| crystal | system | functional | remark | initial-state Sc 2p core-level binding-energy shift relative to the perfect crystal, averaged over 3 atoms 2.1 Å from the defect center [eV] | Sc 2p EB(defective) − EB(pristine) in the initial-state picture for an atom 2.3 Å from the defect centre [eV] | initial-state Sc 2p core-level binding-energy shift relative to the perfect crystal, averaged over 2 atoms 3.7 Å from the defect center [eV] | initial-state Sc 2p core-level binding-energy shift relative to the perfect crystal, averaged over 3 atoms 4.1 Å from the defect center [eV] |
|---|---|---|---|---|---|---|---|
| cubic Sc2O3 | interstitial hydrogen atom, charge -1 | DFT-r2SCAN | such values missed their lab check, which had only other elements | -0.19 | -0.08 | -0.25 | -0.36 |